Computed values

Sr$_2$Au$_4$Ga$_3$Bi (P-4m2) by DFT-r2SCAN -> resistivity times mean free path along worst axis 31.8 ×10⁻¹⁶ Ω m²
PmPdSbO6 (P-31c) by DFT-r2SCAN (remark: 4f levels left out) -> energy above hull 0.0 meV/atom, density 6.53 g/cm³, formation energy with spin-orbit coupling -1.879 eV/atom
YMgPt$_4$Ga$_2$ (R-3m) by DFT-r2SCAN -> shear modulus 44.0 GPa, Young's modulus 119 GPa, Poisson ratio 0.36, density 12.6 g/cm³, hydrostatic bulk modulus 132 GPa, universal anisotropy index 0.72
WMo$_5$ (C2/m) by DFT-r2SCAN -> states at the Fermi level per eV per atom of its element (W 5d) 0.39, states at the Fermi level per eV per atom of its element (Mo 4d) 0.46
AgAl$_5$Te$_8$ (C2) by r2SCAN+rVV10 -> mean electron effective mass 0.25 m_e
MgFe$_2$B$_4$ (Immm) by DFT-r2SCAN -> plasma frequency 2.53 eV, rms Fermi velocity 2.83 ×10⁵ m/s, resistivity times mean free path 24.2 ×10⁻¹⁶ Ω m², lowest plasma frequency 1.25 eV, highest plasma frequency 3.15 eV, resistivity times mean free path along best axis 16.4 ×10⁻¹⁶ Ω m²
tetragonal silver tantalate by DFT-r2SCAN -> elastic constant (C11) 283 GPa, elastic constant (C12) 142 GPa, elastic constant (C13) 103 GPa, elastic constant (C33) 483 GPa, elastic constant (C44) 68.6 GPa, elastic constant (C66) 174 GPa
ordered K$_{0.5}$Li$_{0.5}$MnSi$_2$O$_6$ (C2/m) by r2SCAN+U shifted to the HSE06 gap -> onset of direct absorption at 1 per μm 4.34 eV, calculated onset above band gap 0.04 eV, onset of direct absorption at 10 per μm 5.85 eV, direct absorption at 589 nm 0.00 per μm, efficiency of an ideal solar cell 0.5 μm thick by direct absorption 0.0 %
Sc2Hf3Zr (C2/c) by DFT-r2SCAN -> nearest neighbours (Hf–Hf) 3.12 Å, nearest neighbours (Hf–Zr) 3.12 Å, nearest neighbours (Sc–Hf) 3.16 Å
VW$_3$B$_4$ (Pmm2) by DFT-r2SCAN -> colour CIELAB (L*) 79, colour CIELAB (a*) 0.00, colour CIELAB (b*) 3, colour CIELAB (C*) 3
MgAgAu (Imm2) by DFT-r2SCAN -> interband ε2 (3 eV) 5.7, interband ε2 (5 eV) 4.0
Ba$_2$Cu$_3$MgF$_{14}$ (P-1) by r2SCAN shifted to the HSE06 gap -> refractive index at long wavelengths 1.87, electronic permittivity 3.49, refractive index at 589 nm 1.45, birefringence at long wavelengths 0.354, birefringence at 589 nm 1.772, onset of direct absorption at 1 per μm 1.95 eV